Simulation summary

| formula | symmetry | method | states at the Fermi level [per eV per atom] |
|---|---|---|---|
| V2Os2Al | I4/mmm | r²SCAN | 0.27 |